{"compound": "fluorine interstitial (F_i) in amorphous InGaZnO4", "system": "mean of the values at the individual sites", "method": "r²SCAN", "remark": "a learned potential made the glass; not checked against measurements; a lower hop is often missed; one hop doesn't show how mobile it is", "minimum F jump barrier, charge state -1 [eV]": 1.05}